DFT results

Compound  Symmetry  Theory  Calculated minimum direct band gap [eV]
Ba₃Cd₂Zn₄O₉  C2/m, No. 12  LDA  1.62
hexagonal barium bromide  -  HSE06  4.93
Au₃PO₄  C2/c, No. 15  HSE06  2.56
Rb2PdPt2S4  Fmmm  r2SCAN+rVV10  1.00